First-principles data

a mean-field microkinetic model on r2SCAN+rVV10//rev-vdW-DF2 (worse than guessing on published processes) gives thermal ALD of PtSi on Si-terminated PtSi(011) (axes b < a < c) from Pt(CH3)2(cod), then SiH2I2 (doses: 10 Pa for 2 s then 100 Pa for 10 s, with 5 s purges, cod: 1,5-cyclooctadiene) (remark: this model missed its lab check; growth from the precursor alone may be false; the model has no sink for the precursor's carbon, so any that stays limits growth; some by-products' volatility is assumed; saturation is unsure, as dense layers rebuild the surface; no growth of PtSi, with solid C favoured; that may be false, as this functional puts deposition too far uphill) a net number of Pt atoms deposited per unit area per cycle at 300 °C of 0.00 atoms/nm², a net number of Si atoms deposited per unit area per cycle at 300 °C of 0.00 atoms/nm², a net number of Pt atoms deposited per unit area per cycle at 400 °C of 0.00 atoms/nm² and a net number of Si atoms deposited per unit area per cycle at 400 °C of 0.00 atoms/nm².